Crystal & Space group & System & Functional & Remark & Result \\
\hline
dissociative electron ionisation of an isolated Zr(O)H2 molecule into ZrH2⁺, atomic oxygen and 2 outgoing electrons & - & - & PBE0-D3(BJ)//ωB97X-D3(BJ) & not checked against measurements & minimum energy thermochemically required for the reaction at 0 K 14.71 eV \\
the gas-phase dissociative ionization e⁻ + BMe2(OEt) → BMe(OEt)⁺ + CH3 + 2 e⁻ & - & - & B2GP-PLYP-D3(BJ)//ωB97X-D3(BJ) & not checked against measurements & minimum energy thermochemically required for the reaction at 0 K 9.76 eV \\
LuCoGa5 & P4/mmm & r2SCAN-relaxed structure & HSE06 + Boltzmann transport with a constant relaxation time & the same calculation in r2SCAN missed its lab check on Hall coefficients for a constant mean free path; the mean Hall coefficient's sign depends on the scattering that is assumed & ordinary low-field Hall coefficient R_H for B ∥ a at 295 K (negative for electrons) 1.21 ×10⁻¹⁰ m³/C; ordinary part of the weak-field Hall coefficient at 295 K for H//c (R_H < 0 if electron-like) -2.78 ×10⁻¹⁰ m³/C; orientation-averaged normal Hall coefficient at 295 K (low field, negative for n-type conduction) -0.123 ×10⁻¹⁰ m³/C \\
single gas-phase pair of neutral Li and Hf atoms & - & ΔE = E_pair − ΣE_atom, lowest electronic state identified & scalar-relativistic CCSD(T) & not checked against measurements; lacks spin-orbit coupling, which matters here; less sure, as one determinant describes the pair poorly & interaction energy at a separation of 2.4 Å -0.341 eV \\